Computed values

r2SCAN gives a beryllium atom occupying an aluminum lattice site complexed with a tellurium atom occupying an arsenic lattice site (Be_Al–Te_As) in AlAs (aluminum arsenide) (charge 0, atom: Te with 1 Be at 2.54 Å and 3 Al at 2.67 Å, part of the defect) a net Bader charge on Te in the ground state of -1.41 e. r2SCAN gives an yttrium atom occupying a cadmium lattice site (Y_Cd) in CdTe (cadmium telluride) (charge +1, atom: Te with 3 Cd at 2.89 Å and 1 Y at 2.95 Å, 3.0 Å from the defect) a net Bader charge on Te in the ground state of -0.84 e and a defect-induced change in the Bader charge on tellurium of -0.24 e.